Task: estimate the HSE06@PBE result for ordered Hg0.25Zn0.75S (P3m1) (+0.75% biaxial strain in the (0001) plane).
Answer: calculated direct gap E_g,dir 1.738 eV

Task: estimate the PBE0 result for Sc2Ba3O5F2 (I4/mmm).
Answer: calculated direct gap E_g,dir 6.538 eV